| Formula | Space group | System | Functional | Result |
|---|---|---|---|---|
| Mg1 S3 Sc2 | P-3m1 | - | r²SCAN with the coupling to phonons | Sommerfeld coefficient γ in r2SCAN, with any correction for spin-orbit coupling 9.72 mJ/(mol K²) |
| HfTaSe | P4/nmm | - | Eliashberg theory (on r²SCAN's linear response, with PBEsol's spin-orbit correction) | Sommerfeld coefficient γ in r2SCAN, with any correction for spin-orbit coupling 9.85 mJ/(mol K²); superconducting temperature by anisotropic Eliashberg theory in r2SCAN, with any correction for spin-orbit coupling 5.7 K; electron-phonon coupling λ 0.76; superconducting temperature by isotropic Eliashberg theory 5.0 K; London penetration depth without defects in r2SCAN, with any correction for spin-orbit coupling 80 nm; coherence length without defects in r2SCAN, with any correction for spin-orbit coupling 49 nm |
| N3 Sc2 Zr1 | Immm | - | r²SCAN with the coupling to phonons | Sommerfeld coefficient γ in r2SCAN, with any correction for spin-orbit coupling 3.62 mJ/(mol K²) |
| Ga4 Ge2 La1 Rh1 | R-3m | spin-orbit: if heavy | r²SCAN with the coupling to phonons | Sommerfeld coefficient γ in r2SCAN, with any correction for spin-orbit coupling 9.30 mJ/(mol K²) |
| C4 Nb5 Ti1 | C2/m | - | r²SCAN with the coupling to phonons | Sommerfeld coefficient γ in r2SCAN, with any correction for spin-orbit coupling 11.71 mJ/(mol K²) |
| In2 S1 | P-3m1 | - | r²SCAN with the coupling to phonons | Sommerfeld coefficient γ in r2SCAN, with any correction for spin-orbit coupling 4.01 mJ/(mol K²) |
| Ni2 Pd1 Si4 | C2/m | spin-orbit: if heavy | r²SCAN with the coupling to phonons | Sommerfeld coefficient γ in r2SCAN, with any correction for spin-orbit coupling 5.87 mJ/(mol K²) |
| T2-phase Nb5GeB2 | - | spin-orbit: if heavy | r²SCAN with the coupling to phonons | Sommerfeld coefficient γ in r2SCAN, with any correction for spin-orbit coupling 8.51 mJ/(mol K²) |
| Zr3GeN | Cmcm | - | r²SCAN with the coupling to phonons | Sommerfeld coefficient γ in r2SCAN, with any correction for spin-orbit coupling 7.19 mJ/(mol K²) |
| B2 ZrRu | - | - | r²SCAN with the coupling to phonons | Sommerfeld coefficient γ in r2SCAN, with any correction for spin-orbit coupling 1.30 mJ/(mol K²) |
| Al2 Ni3 Ti1 | P-3m1 | spin-orbit: if heavy | r²SCAN with the coupling to phonons | Sommerfeld coefficient γ in r2SCAN, with any correction for spin-orbit coupling 4.97 mJ/(mol K²) |
| B2 NiGa | Pm-3m | spin-orbit: if heavy | r²SCAN with the coupling to phonons | Sommerfeld coefficient γ in r2SCAN, with any correction for spin-orbit coupling 2.80 mJ/(mol K²) |